At the r2SCAN+rVV10 with HSE06 band edges level, a TaSb2 (20-1)/Bi2O3 (010) stack (remark: this method failed a lab check: a barrier's change between two metals on one substrate) shows a Schottky barrier Φn of 1.08 eV and a Schottky barrier Φp of 1.98 eV. According to r2SCAN+rVV10 with HSE06 band edges, a ZrSi2 (010)/FeP2 (101) stack (remark: this method failed a lab check: a barrier's change between two metals on one substrate) has a Schottky barrier Φn of 0.874 eV and a Schottky barrier Φp of 0.740 eV.